Simulation summary

| compound | system | method | remark | result |
|---|---|---|---|---|
| amorphous indium gallium zinc oxide with an atomic ratio of In:Ga:Zn = 5:1:6 | interstitial H (charge 0; as H on metal; nearest metals Zn at 1.7 Å, In at 2.3 Å, In at 2.5 Å, In at 3.1 Å and Zn at 3.2 Å) | LAK on r²SCAN geometries | not checked against measurements; a learned potential made the glass; the structure isn't a minimum in HSE06; this form is never the stable one in HSE06 | overall ESR hyperfine broadening from In, Ga and H nuclei (standard deviation σ) 22.5 mT; standard deviation of the full EPR spectrum due to In, Ga and H hyperfine splittings excluding the largest-contributing nucleus 16.1 mT; spin participation ratio (as a fraction of a cell of about 160 atoms) 0.058 |
| Ga2O3 in the amorphous state | O vacancy (charge +1; the missing O was bonded to 4 Ga; nearest metals Ga at 1.8 Å, Ga at 2.2 Å, Ga at 2.2 Å, Ga at 2.3 Å and Ga at 3.4 Å) | r2SCAN | not checked against measurements; a learned potential made the glass; this form is never the stable one in HSE06 | overall ESR hyperfine broadening from In, Ga and H nuclei (standard deviation σ) 118.9 mT; standard deviation of the full EPR spectrum due to In, Ga and H hyperfine splittings excluding the largest-contributing nucleus 4.1 mT; spin participation ratio (as a fraction of a cell of about 180 atoms) 0.025 |
| amorphous indium gallium zinc oxide with an atomic ratio of In:Ga:Zn = 2:3:1 | O vacancy holding one H (charge 0; as H on metal; the missing O was bonded to 1 In and 2 Ga; nearest metals In at 1.8 Å, Ga at 1.9 Å, Ga at 2.4 Å, Zn at 2.8 Å and In at 3.0 Å) | r2SCAN | not checked against measurements; a learned potential made the glass; this form is never the stable one in HSE06 | overall ESR hyperfine broadening from In, Ga and H nuclei (standard deviation σ) 124.7 mT; standard deviation of the full EPR spectrum due to In, Ga and H hyperfine splittings excluding the largest-contributing nucleus 65.8 mT; spin participation ratio (as a fraction of a cell of about 170 atoms) 0.053 |
| amorphous oxide of In and Ga in the atomic ratio 1:1 | O vacancy (charge +1; the missing O was bonded to 3 In and 1 Ga; nearest metals Ga at 1.8 Å, In at 2.3 Å, In at 2.6 Å, In at 2.7 Å and Ga at 3.6 Å) | HSE06 on r²SCAN geometries | not checked against measurements; a learned potential made the glass; this form is never the stable one in HSE06 | overall ESR hyperfine broadening from In, Ga and H nuclei (standard deviation σ) 99.4 mT; standard deviation of the full EPR spectrum due to In, Ga and H hyperfine splittings excluding the largest-contributing nucleus 26.3 mT; spin participation ratio (as a fraction of a cell of about 180 atoms) 0.030 |
| amorphous indium gallium zinc oxide with an atomic ratio of In:Ga:Zn = 2:1:3 | O vacancy (charge +1; the missing O was bonded to 3 In and 1 Zn; nearest metals In at 2.3 Å, In at 2.4 Å, Zn at 2.5 Å, In at 2.8 Å and Ga at 3.0 Å) | r2SCAN | not checked against measurements; a learned potential made the glass; this form is never the stable one in HSE06 | overall ESR hyperfine broadening from In, Ga and H nuclei (standard deviation σ) 487.4 mT; standard deviation of the full EPR spectrum due to In, Ga and H hyperfine splittings excluding the largest-contributing nucleus 5.0 mT; spin participation ratio (as a fraction of a cell of about 160 atoms) 0.041 |
| amorphous indium gallium zinc oxide with an atomic ratio of In:Ga:Zn = 3:1:2 | O vacancy (charge +1; the missing O was bonded to 3 In and 1 Zn; nearest metals Zn at 1.7 Å, In at 2.1 Å, In at 2.4 Å, In at 2.7 Å and In at 3.4 Å) | HSE06 on r²SCAN geometries | not checked against measurements; a learned potential made the glass; it may ionize in a larger cell; this form is never the stable one in HSE06 | overall ESR hyperfine broadening from In, Ga and H nuclei (standard deviation σ) 360.3 mT; standard deviation of the full EPR spectrum due to In, Ga and H hyperfine splittings excluding the largest-contributing nucleus 22.9 mT; spin participation ratio (as a fraction of a cell of about 170 atoms) 0.045 |
| a-InGaZnO4 (cooling rate 3 K/ps) | interstitial H (charge 0; with a neutral H atom or a hole on O) | LAK on r²SCAN geometries | not checked against measurements; a learned potential made the glass; such forms are almost never the stable ones; most sites ionize in HSE06 | σ of the entire EPR pattern (In, Ga and H hfs), avg. of 13 sites 18.6 mT; minimum standard deviation of the full EPR spectrum due to In, Ga and H hyperfine coupling among 13 sites 15.5 mT; maximum standard deviation of the full EPR spectrum due to In, Ga and H hyperfine coupling among 13 sites 28.7 mT; site-to-site scatter (1σ, 13 sites) in the standard deviation of the entire EPR pattern arising from In, Ga and H hyperfine interactions 3.6 mT |
| amorphous oxide of Ga and Zn in the atomic ratio 1:5 | O vacancy (charge +1; the missing O was bonded to 1 Ga and 3 Zn; nearest metals Ga at 1.7 Å, Zn at 1.9 Å, Zn at 2.2 Å, Zn at 2.7 Å and Zn at 3.3 Å) | r2SCAN | not checked against measurements; a learned potential made the glass; the structure isn't a minimum in HSE06; this form is never the stable one in HSE06 | overall ESR hyperfine broadening from In, Ga and H nuclei (standard deviation σ) 18.3 mT; standard deviation of the full EPR spectrum due to In, Ga and H hyperfine splittings excluding the largest-contributing nucleus 0.3 mT; spin participation ratio (as a fraction of a cell of about 150 atoms) 0.076 |
| amorphous oxide of In and Ga in the atomic ratio 1:5 | O vacancy holding one H (charge 0; as H on metal; the missing O was bonded to 1 In and 2 Ga; nearest metals In at 1.9 Å, Ga at 2.0 Å, Ga at 2.3 Å, Ga at 3.2 Å and Ga at 3.6 Å) | LAK on r²SCAN geometries | not checked against measurements; a learned potential made the glass; this form is never the stable one in HSE06 | overall ESR hyperfine broadening from In, Ga and H nuclei (standard deviation σ) 250.4 mT; standard deviation of the full EPR spectrum due to In, Ga and H hyperfine splittings excluding the largest-contributing nucleus 51.3 mT; spin participation ratio (as a fraction of a cell of about 180 atoms) 0.045 |
| amorphous indium gallium zinc oxide with an atomic ratio of In:Ga:Zn = 2:1:2 | O vacancy (charge +1; the missing O was bonded to 2 Ga and 1 Zn; nearest metals Ga at 1.6 Å, Zn at 2.2 Å, Ga at 2.7 Å, Zn at 2.9 Å and Ga at 3.4 Å) | r2SCAN | not checked against measurements; a learned potential made the glass; this form is never the stable one in HSE06 | overall ESR hyperfine broadening from In, Ga and H nuclei (standard deviation σ) 93.0 mT; standard deviation of the full EPR spectrum due to In, Ga and H hyperfine splittings excluding the largest-contributing nucleus 7.1 mT; spin participation ratio (as a fraction of a cell of about 160 atoms) 0.037 |
| amorphous indium gallium zinc oxide with an atomic ratio of In:Ga:Zn = 1:3:2 | O vacancy (charge +1; the missing O was bonded to 2 Ga and 1 Zn; nearest metals Ga at 1.7 Å, Ga at 1.7 Å, Zn at 2.6 Å, Ga at 3.3 Å and Zn at 3.5 Å) | r2SCAN | not checked against measurements; a learned potential made the glass; this form is never the stable one in HSE06 | overall ESR hyperfine broadening from In, Ga and H nuclei (standard deviation σ) 82.4 mT; standard deviation of the full EPR spectrum due to In, Ga and H hyperfine splittings excluding the largest-contributing nucleus 18.3 mT; spin participation ratio (as a fraction of a cell of about 170 atoms) 0.036 |
| amorphous In-Ga-Zn oxide (In:Ga:Zn = 1:2:1) | O vacancy (charge +1; the missing O was bonded to 3 Ga; nearest metals Ga at 1.8 Å, Ga at 1.9 Å, Ga at 2.1 Å, Zn at 2.7 Å and Ga at 3.6 Å) | HSE06 on r²SCAN geometries | not checked against measurements; a learned potential made the glass; this form is never the stable one in HSE06 | overall ESR hyperfine broadening from In, Ga and H nuclei (standard deviation σ) 110.5 mT; standard deviation of the full EPR spectrum due to In, Ga and H hyperfine splittings excluding the largest-contributing nucleus 6.9 mT; spin participation ratio (as a fraction of a cell of about 170 atoms) 0.026 |